Na₃Ir₃Se₅S [Cm, #8] by PET-OMAD-S (machine-learned potential) => GH 29.43 GPa, isotropic Young's modulus in the Voigt–Reuss–Hill (VRH) scheme 75.94 GPa, frequency of the highest optical mode at Γ in the computed cell 305.4 cm⁻¹, ΔE_mix vs. R3̄m NaIrS₂ and R3̄m NaIrSe₂ 5.316 meV per atom, νH 0.290, longitudinal wave speed cL in a polycrystal 3.631 km/s